HSE06 run on orthorhombic PbO, biaxial ε_∥ = +1.2%, (100) plane finished: calculated band-gap energy = 2.97 eV; vs experiment: unstrained PbO (massicot, Pbcm): band gap = 2.8 eV
MACE-MPA-0 (machine-learned potential) run on intermetallic MnPd4Au (space group P-1, No. 2) finished: Voigt–Reuss–Hill shear modulus = 48.03 GPa, modulus of elasticity (Hill average) = 129.7 GPa, highest Γ-point phonon frequency of the simulation cell = 189.8 cm⁻¹, VRH Poisson's ratio = 0.350, longitudinal sound velocity v_l (polycrystalline) = 4.188 km/s, speed of sound (shear waves, polycrystal) = 2.012 km/s
r2SCAN run on Ga3Al5N7P (space group P3m1) finished: unit-cell parameter a = 3.203 Å, length of lattice vector c = 21.05 Å, calculated density = 4.200 g/cm^3, average nearest-neighbor distance = 1.936 Å
BLYP run on niobium iridium germanide NbIrGe (space group P-42m, No. 111) finished: average DOS within approximately ±0.4 eV of the Fermi level = 0.327 states/eV per atom
PBEsol run on zirconium cobalt nitride Zr8Co2N (space group C2/m, No. 12), ε_[010] = +1.2%, uniaxial finished: energy difference ΔE with respect to the unstrained lattice = 1.156 meV atom⁻¹, σ (uniaxial, tension positive) = 1.835 GPa
evGW0@PBEsol run on Mg3SnSi2O8 (space group C2/m, No. 12), biaxial ε_∥ = +2%, (100) plane finished: calculated E_g (direct) = 4.426 eV
MN15-L run on beta-acetonitrile (C2H3N) finished: calculated band-gap energy = 7.30 eV
MS1 run on intermetallic ZrTi6Sn4 (space group R-3m, No. 166), (0001)-plane biaxial strain: +2%, cell clamped out of plane finished: calculated band-gap energy = 0.00 eV